DFT results

At the r2SCAN level, a Hᵢ⁰ center in SiTi (Cmmm) (32-atom cell) shows a largest displacement of a host atom of 0.384 Å.
At the r2SCAN+D3(BJ) level, Bi₃SbSe₃Te₃ (Cm) shows a mean interlayer distance of 10.10 Å.
At the r2SCAN level, Bi substituting for Hg (next to 4 S) in Hg4S3Te (P-4m2) (12.5% Bi) shows a theoretical largest eigenvalue gap in the neighborhood of the Fermi level of 0.546 eV and a theoretical energy gap between occupied and unoccupied states of 0.000 eV.
According to PBEsol, a CuS₂Sb(100) slab (Pnma) (12.0 Å film) has a surface energy σ of 0.5 J/m2.
At the r2SCAN level, CoFe (P-6m2) (remark: doubtful) shows a formation energy per atom of 0.6 eV atom⁻¹.
At the r2SCAN+D3(BJ) level, In3GaP2Sb2 (Fmm2) (remark: doubtful: the gap is so narrow that the bands may be crossed or inverted) shows a theoretical E_gap of 0.1 eV.
According to PBE, a Mo(111) slab (7.3 Å film) has a mean nearest-neighbor separation of 2.595 Å, a separation of the film's two opposite outermost atomic planes of 5.935 Å and a separation of the closest pair of atoms of 2.504 Å.
According to r2SCAN, an In_Sn center in α-PbO2-type O₂Sn (1 in 8) has a total spin magnetic moment of the cell of 1 μB and a largest local spin magnetic moment μ_spin of 0.139 μB.
At the PBE level, a CFKO₃Sr(11-20) slab (P-6m2) (7.8 Å film) shows an electron affinity (EA) of 1.8 eV.
At the r2SCAN level, the (001) surface of TiIrSi2 (P21/m) (18.1 Å film) shows a surface energy σ of 1.9 J/m2.
At the r2SCAN level, Ti2NbMoN4 (P-3m1) shows an a-axis length of 2.888 Å and a unit-cell edge length c of 11.18 Å.
According to PBE, a hcp Ag(0001) slab (7.1 Å film) (remark: doubtful) has a DOS within ~0.2 eV of E_F of 0.297 states/eV per atom.
At the PBE level, a Cl_Se center (next to 2 Sn and 1 Ti) in S₆Se₂Sn₃Ti (Cm) (1 in 4) shows a substitutional energy of -1.5 eV.
At the PBE level, an Oᵢ⁰ center in LaO₈Ta₂Y (P2) (24-atom cell, from the pure elements) (remark: doubtful: it includes the strain energy of another functional's geometry) shows a formation energy E_f of 1.6 eV.
According to PBE0@PBE, a V_C⁰ center (next to 3 Hf and 1 Si) in C₂HfSi (R3m) (28-atom cell) (remark: doubtful) has a theoretical largest eigenvalue gap in the neighborhood of the Fermi level of 1.264 eV.
At the SevenNet-l3i5 (machine-learned potential) level, Al₁₂IrNi₂Rh₆Ru₃ (Fmm2) shows a VRH shear modulus G of 61.83 GPa, a VRH-averaged elastic modulus E of 168.3 GPa, a maximum zone-centre vibrational frequency of the computational cell of 348.3 cm-1, a ΔE_mix vs. Pmmm Ru₂Rh₃NiAl₆ and Pmmm Ir₂Rh₃NiAl₆ of -4.231 meV/atom, a ν_H of 0.361 and a polycrystalline longitudinal sound velocity of 5.934 km/s.
According to PBE, an Alᵢ⁰ center in purple plague (Al₂Au) (Fm-3m) (24-atom cell) has a DOS within ~0.4 eV of E_F of 0.246 states/eV per atom.
At the MACE-MPA-0 (machine-learned potential) level, a V_O⁰ center (next to 1 Hf and 2 Sn) in HfO₄Sn (Cmmm) (under +1.6% of biaxial strain in the (100) plane ({110} on the underlying tetragonal axes), 24-atom cell, from the pure elements) shows a formation energy E_f of 4.5 eV.
According to LDA, an AsIn(110) slab (8.8 Å film) (remark: doubtful: it includes the strain energy of another functional's geometry) has a surface energy σ of 0.6 J/m2. Measurements on it find a surface energy of 0.43 J/m² (single crystal, (110) face, indentation).
At the PBEsol level, a (110) thin film of Ta (about 14 Å thick) shows an a-axis length of 3.283 Å, a b lattice parameter of 4.643 Å, a mean nearest-neighbor separation of 2.790 Å and a vertical height h between the lowest and highest atoms of 11.41 Å.
At the LDA level, a CdMgScSr(110) slab (P4mm) (10.4 Å film) shows an electron work function of 3.4 eV.
According to r2SCAN, GdInO₆Sc₂ (P-3m1) has a largest local spin magnetic moment μ_spin of 6.794 μB.
According to HSE06@PBE, an OTe₂Y₂(11-20) slab (P-6m2) (4.0 Å film) has a theoretical smallest direct gap of 1.800 eV.
At the r2SCAN level, InGa3PSb3 (R3m) shows a DOS within ~0.4 eV of E_F of 0.031 states/eV per atom.
At the r2SCAN+rVV10 level, a Hᵢ⁰ center in NaS₂Yb (R-3m) (28-atom cell, from the pure elements) (remark: doubtful: it includes the strain energy of another functional's geometry) shows a formation energy E_f of 2.1 eV.
According to BLYP, MoCoSi (F-43m) has a largest local spin magnetic moment μ_spin of 0.464 μB.
According to MACE-MPA-0+D3(BJ) (machine-learned potential), a two-dimensional crystal of MgO₄Sn₃ (Pmm2) (1 layer) has a formation energy per atom of -1.6 eV atom⁻¹.
According to r2SCAN, a neutral Cu-on-Al antisite (next to 8 Al and 4 W) in WMoCuAl5 (P4/mmm) (32-atom cell, from the pure elements) (remark: doubtful: it includes the strain energy of another functional's geometry) has a formation energy E_f of 1.0 eV.
At the PBE level, a Ga_Si center in GeSiSn (P-3m1) (1 in 8) shows a DOS within ~0.4 eV of E_F of 0.129 states/eV per atom.
At the PET-OMAD-S (machine-learned potential) level, Ge₃Si₂Sn (P3m1) shows a formation energy per atom of 0.1 eV atom⁻¹.
At the RPBE level, a Ru_Ta⁰ center in ordered TiTa₀.₅Nb₀.₅Ru₂ (P4/mmm) (32-atom cell, from the pure elements) (remark: doubtful: it includes the strain energy of another functional's geometry) shows a formation energy E_f of 0.8 eV.
At the PBEsol level, the (010) surface of Ga3AlP2As2 (Cm) (9.8 Å film) shows a mean nearest-neighbor separation of 2.366 Å, a separation of the film's two opposite outermost atomic planes of 8.434 Å and a separation of the closest pair of atoms of 2.319 Å.